{"formula": "tin selenide", "case": "atomically thin sheet, +3% biaxial strain in its plane", "xc": "r2SCAN", "remark": "doubtful: it relaxed to a cell whose proportions differ from the given one's by over 8%", "average in-plane stress σ2D (+ tensile, − compressive) [N/m]": 1.094}
{"formula": "AgSbGa2S5", "case": "atomically thin sheet, +2% biaxial strain in its plane", "xc": "PBEsol+D3(BJ)", "average in-plane stress σ2D (+ tensile, − compressive) [N/m]": 2.868}